We ran LDA on the (11-20) surface of NaBC in P63/mmc (4.2 Å film) and found that its CBM depth below vacuum is 2.86 eV.
We ran TM on the (112̄0) facet of BiF₆Rb in R3̄, #148 (d_slab = 7.8 Å) and found that its CBM depth below vacuum is 6.14 eV.
When the (010) facet of Al₃InP₄ in Cm, #8 (d_slab = 3.9 Å) is calculated with r²SCAN+D4, the CBM depth below vacuum is 3.61 eV.
When the (100) facet of Te₃Y₂ in Fddd, #70 (d_slab = 8.6 Å) is calculated with HSE06, the CBM depth below vacuum is 3.88 eV.